* 4H-SiC [P63mc], Mg on Si's site next to Si on C's site, 4H polytype, charge -1, spin 1/2, on the quasi-cubic site of C and the quasi-cubic site of Si, about C3v symmetry, nucleus: C with 4 Si at 1.88 to 1.89 Å, 4.26 Å from the atom with the most spin, mean of 3 alike: HSE ¹³C isotropic hyperfine parameter a_iso 3.32 MHz, anisotropic ¹³C HFC A_aniso (A∥ = A_iso + 2A_aniso) -0.15 MHz, site spin magnetisation (Voronoi-cell integration) 0.001 electrons
* diamond (C), Sn_C–B_C complex, charge 0, spin 1/2, about C3v symmetry, nucleus: C with 4 C at 1.52 to 1.55 Å, 5.47 Å from the atom with the most spin, mean of 3 alike: HSE ¹³C isotropic hyperfine parameter a_iso 4.07 MHz, anisotropic ¹³C HFC A_aniso (A∥ = A_iso + 2A_aniso) 0.82 MHz, site spin magnetisation (Voronoi-cell integration) 0.005 electrons, site-projected net spin of s character (PAW sphere) 0.001 electrons, site-projected net spin of p character (PAW sphere) 0.003 electrons